Simulation summary

## bond-switching model of amorphous SiO2 at normal density, reaction Si-O + NH3 → Si-NH2 + H-O of one molecule with one Si-O bond, attack at the Si of one SiO4 unit, 1.62 Å bond taken as typical, leaving O shared by 2 Si with a bridging angle of 157°
transition-state theory on r2SCAN+rVV10 results
remark: not checked against measurements; the glass is a bond-switching model; no tunnelling or back reaction
log₁₀ A (pre-exponential factor A in s⁻¹, with zero-point correction, 25 °C): 13.2
log10 of the rate constant in s⁻¹ from the pre-reaction complex at 400 °C: -4.3
log10 of the reaction rate per bond in s⁻¹ at 400 °C, in equilibrium with the gas at 1 bar: -10.6
log₁₀ A (pre-exponential factor A in s⁻¹, with zero-point correction, 400 °C): 12.4
log10 of the rate constant in s⁻¹ from the pre-reaction complex at 900 °C: 2.6
log10 of the reaction rate per bond in s⁻¹ at 900 °C, in equilibrium with the gas at 1 bar: -4.1

## Si22C22O33H66 model of organosilicate glass (SiCOH) with a methyl-to-silicon ratio of 1, reaction Si-O + H2O → Si-OH + H-O of one molecule with one Si-O bond, one bond chosen as representative, 1.63 Å long, coordination 3 O + 1 C at the attacked Si and 2 Si at the leaving O, angle at that O 148°
transition-state theory on r2SCAN+rVV10 results
remark: not checked against measurements; the glass is a bond-switching model; rough, as the saddle's unstable mode wasn't resolved; no tunnelling or back reaction
log₁₀ A (pre-exponential factor A in s⁻¹, with zero-point correction, 25 °C): 13.2
log10 of the rate constant in s⁻¹ from the pre-reaction complex at 400 °C: -0.5
log10 of the reaction rate per bond in s⁻¹ at 400 °C, in equilibrium with the gas at 1 bar: -5.9
log₁₀ A (pre-exponential factor A in s⁻¹, with zero-point correction, 400 °C): 12.4
log10 of the rate constant in s⁻¹ from the pre-reaction complex at 900 °C: 4.8
log10 of the reaction rate per bond in s⁻¹ at 900 °C, in equilibrium with the gas at 1 bar: -1.2

## PSG with a cation fraction P/(P + Si) of 1/9 (model Si32P4O74), reaction Si-O + HCl → Si-Cl + H-O of one molecule with one Si-O bond, single 1.63 Å bond picked for low TS energy, attacked Si 4-fold coordinated by O, leaving O 2-fold coordinated by Si, bond angle at that O 137°
transition-state theory on r2SCAN+rVV10 results
remark: not checked against measurements; the glass is a bond-switching model; the highest of 2 saddles; rough, as the saddle's unstable mode wasn't resolved; no tunnelling or back reaction
log₁₀ A (pre-exponential factor A in s⁻¹, with zero-point correction, 900 °C): 11.5

## amorphous phase of Si2N2O, reaction Si-N + H2 → Si-H + H-N of one molecule with one Si-N bond, for cleavage of one 1.77 Å bond selected for a low transition-state energy, where the attacked Si has 4 N neighbors and the departing N has 3 Si neighbors, with angles of 120° and 132° to the bond at that N
transition-state theory on r2SCAN+rVV10 results
remark: not checked against measurements; a learned potential made the glass; other bonds change too; the highest of 2 saddles; rough, as the saddle's unstable mode wasn't resolved; no tunnelling or back reaction
log₁₀ A (pre-exponential factor A in s⁻¹, with zero-point correction, 900 °C): 11.1

## carbon-doped oxide (SiCOH) with two CH3 for every three Si (amorphous Si27C18O45H54 model), reaction Si-CH3 + HBr → Si-Br + CH4 of one molecule with one Si-CH3 bond, one site picked for a low-lying TS, d(Si–C) = 1.85 Å, attacked Si bound to 3 O + 1 C, leaving C to 3 H + 1 Si, ∠Si–C–X = 110°, 111°, 112°
transition-state theory on r2SCAN+rVV10 results
remark: not checked against measurements; the glass is a bond-switching model; no tunnelling or back reaction
log₁₀ A (pre-exponential factor A in s⁻¹, with zero-point correction, 25 °C): 11.9
log10 of the rate constant in s⁻¹ from the pre-reaction complex at 400 °C: 0.7
log10 of the reaction rate per bond in s⁻¹ at 400 °C, in equilibrium with the gas at 1 bar: -4.1
log₁₀ A (pre-exponential factor A in s⁻¹, with zero-point correction, 400 °C): 12.3
log10 of the rate constant in s⁻¹ from the pre-reaction complex at 900 °C: 5.7
log10 of the reaction rate per bond in s⁻¹ at 900 °C, in equilibrium with the gas at 1 bar: 0.2

## amorphous SiCN:H dielectric whose H atomic fraction is 39% (represented by Si36N22C28H54), reaction Si-H + H2O → Si-OH + H2 of one molecule with one Si-H bond, scission of one typical 1.49 Å bond, first shell of attacked Si: 1 H + 1 N + 2 C, of departing H: 1 Si
transition-state theory on r2SCAN+rVV10 results
remark: not checked against measurements; the glass is a bond-switching model; no tunnelling or back reaction
log₁₀ A (pre-exponential factor A in s⁻¹, with zero-point correction, 900 °C): 12.5

## a-SiC:H with 42 at.% H (modeled as Si40C44H60), reaction Si-Si + NH3 → Si-NH2 + H-Si of one molecule with one Si-Si bond, at one 2.39 Å bond picked for a low transition state, with the attacked Si bonded to 2 C and 2 Si, and the leaving Si to 1 H, 2 C and 1 Si at angles of 98°, 116° and 116° to the bond
transition-state theory on r2SCAN+rVV10 results
remark: not checked against measurements; the glass is a bond-switching model; no tunnelling or back reaction
log₁₀ A (pre-exponential factor A in s⁻¹, with zero-point correction, 25 °C): 12.5
log10 of the rate constant in s⁻¹ from the pre-reaction complex at 400 °C: 1.1
log10 of the reaction rate per bond in s⁻¹ at 400 °C, in equilibrium with the gas at 1 bar: -6.3
log₁₀ A (pre-exponential factor A in s⁻¹, with zero-point correction, 400 °C): 12.0
log10 of the rate constant in s⁻¹ from the pre-reaction complex at 900 °C: 5.5
log10 of the reaction rate per bond in s⁻¹ at 900 °C, in equilibrium with the gas at 1 bar: -1.4

## borophosphosilicate glass with three B and two P to 14 Si (modelled as Si28B6P4O75), reaction B-O + H2O → B-OH + H-O of one molecule with one B-O bond, at one 1.37 Å bond picked as typical, with the attacked B bonded to 3 O, and the leaving O to 1 B and 1 Si at an angle of 138° to the bond
transition-state theory on r2SCAN+rVV10 results
remark: not checked against measurements; the glass is a bond-switching model; no tunnelling or back reaction
log₁₀ A (pre-exponential factor A in s⁻¹, with zero-point correction, 900 °C): 12.4

## hydrogenated amorphous silicon nitride (SiN:H) with 20% H (modelled as Si44N62H26), reaction Si-H + HF → Si-F + H2 of one molecule with one Si-H bond, at one 1.48 Å bond picked for a low transition state, with the attacked Si bonded to H at 1.48, N at 1.71, N at 1.76 and N at 1.79 Å, and the leaving H to 1 Si
transition-state theory on r2SCAN+rVV10 results
remark: not checked against measurements; the glass is a bond-switching model; other bonds change too; the highest of 2 saddles; a higher saddle may lie on the way; no tunnelling or back reaction
log₁₀ A (pre-exponential factor A in s⁻¹, with zero-point correction, 25 °C): 14.3
log10 of the rate constant in s⁻¹ from the pre-reaction complex at 400 °C: 0.1
log10 of the reaction rate per bond in s⁻¹ at 400 °C, in equilibrium with the gas at 1 bar: -0.2
log₁₀ A (pre-exponential factor A in s⁻¹, with zero-point correction, 400 °C): 13.6
log10 of the rate constant in s⁻¹ from the pre-reaction complex at 900 °C: 5.7
log10 of the reaction rate per bond in s⁻¹ at 900 °C, in equilibrium with the gas at 1 bar: 2.8

## low-k organosilicate glass (SiCOH) with a 1:3 CH3:Si ratio (Si30C10O55H30 supercell), reaction Si-O + HF → Si-F + H-O of one molecule with one Si-O bond, single 1.63 Å bond picked for low TS energy, attacked Si 4-fold coordinated by O, leaving O 2-fold coordinated by Si, bond angle at that O 127°
transition-state theory on r2SCAN+rVV10 results
remark: not checked against measurements; the glass is a bond-switching model; no tunnelling or back reaction
log₁₀ A (pre-exponential factor A in s⁻¹, with zero-point correction, 900 °C): 12.0

## SiOCN (amorphous, 11 at% H, model formula Si40O40N18C10H14), reaction Si-N + HF → Si-F + H-N of one molecule with one Si-N bond, for one typical Si–N bond of length 1.72 Å, Si bound to 2 O and 2 N, departing N bound to 3 Si, Si–N–Si angles of 122° and 127° to this bond
transition-state theory on r2SCAN+rVV10 results
remark: not checked against measurements; the glass is a bond-switching model; the attacked bond doesn't fully break; no tunnelling or back reaction
log₁₀ A (pre-exponential factor A in s⁻¹, with zero-point correction, 900 °C): 12.6

## fluorosilicate glass (SiOF) with 7 atomic percent fluorine (model composition Si36F8O68), reaction Si-O + H2O → Si-OH + H-O of one molecule with one Si-O bond, at one 1.63 Å bond selected for low transition-state and product energies, attacked Si coordinated by 4 O, leaving O by 2 Si, Si–O–Si angle 123°
transition-state theory on r2SCAN+rVV10 results
remark: not checked against measurements; the glass is a bond-switching model; no tunnelling or back reaction
log₁₀ A (pre-exponential factor A in s⁻¹, with zero-point correction, 900 °C): 12.2

## Si52N56H16 supercell representing Si-rich amorphous SiN:H with 13 at% H, reaction Si-Si + H2O → Si-OH + H-Si of one molecule with one Si-Si bond, local geometry of one site picked for a low-lying saddle point: 2.6 Å bond from the attacked Si (bound to 2 N, 2 Si) to the leaving Si (bound to 1 N, 3 Si, angles to the bond 109°, 112° and 126°)
transition-state theory on r2SCAN+rVV10 results
remark: not checked against measurements; the glass is a bond-switching model; no tunnelling or back reaction
log₁₀ A (pre-exponential factor A in s⁻¹, with zero-point correction, 25 °C): 13.5
log10 of the rate constant in s⁻¹ from the pre-reaction complex at 400 °C: 6.0
log10 of the reaction rate per bond in s⁻¹ at 400 °C, in equilibrium with the gas at 1 bar: 3.9
log₁₀ A (pre-exponential factor A in s⁻¹, with zero-point correction, 400 °C): 12.4
log10 of the rate constant in s⁻¹ from the pre-reaction complex at 900 °C: 8.3
log10 of the reaction rate per bond in s⁻¹ at 900 °C, in equilibrium with the gas at 1 bar: 4.3

## hybrid organosilica glass (SiCOH) with CH2 substituted for one in four bridging oxygens (simulation cell Si32C16O48H32), reaction Si-O + HBr → Si-Br + H-O of one molecule with one Si-O bond, attack at the Si of one SiO4 unit, 1.62 Å bond taken as typical, leaving O shared by 2 Si with a bridging angle of 136°
transition-state theory on r2SCAN+rVV10 results
remark: not checked against measurements; the glass is a bond-switching model; the attacked bond doesn't fully break; no tunnelling or back reaction
log₁₀ A (pre-exponential factor A in s⁻¹, with zero-point correction, 25 °C): 11.4
log10 of the rate constant in s⁻¹ from the pre-reaction complex at 400 °C: 4.2
log10 of the reaction rate per bond in s⁻¹ at 400 °C, in equilibrium with the gas at 1 bar: -6.6
log₁₀ A (pre-exponential factor A in s⁻¹, with zero-point correction, 400 °C): 12.2
log10 of the rate constant in s⁻¹ from the pre-reaction complex at 900 °C: 7.8
log10 of the reaction rate per bond in s⁻¹ at 900 °C, in equilibrium with the gas at 1 bar: -1.6

## boron-doped amorphous silica (4 B per 15 Si, Si30B8O72 supercell), reaction Si-O + H2O → Si-OH + H-O of one molecule with one Si-O bond, attack at the Si of one SiO4 unit, 1.63 Å bond taken as typical, leaving O shared by 2 Si with a bridging angle of 124°
transition-state theory on r2SCAN+rVV10 results
remark: not checked against measurements; the glass is a bond-switching model; a higher saddle may lie on the way; no tunnelling or back reaction
log₁₀ A (pre-exponential factor A in s⁻¹, with zero-point correction, 900 °C): 11.6

## amorphous Hf2Si2O5N2, reaction Hf-O + HF → Hf-F + H-O of one molecule with one Hf-O bond, at one 2.04 Å bond picked for a low transition state, with the attacked Hf bonded to 2 N and 3 O, and the leaving O to 3 Hf at angles of 100° and 143° to the bond
transition-state theory on r2SCAN+rVV10 results
remark: not checked against measurements; a learned potential made the glass; rough, as the saddle's unstable mode wasn't resolved; the attacked bond doesn't fully break; no tunnelling or back reaction
log₁₀ A (pre-exponential factor A in s⁻¹, with zero-point correction, 25 °C): 12.6
log₁₀ A (pre-exponential factor A in s⁻¹, with zero-point correction, 400 °C): 12.4
log₁₀ A (pre-exponential factor A in s⁻¹, with zero-point correction, 900 °C): 12.3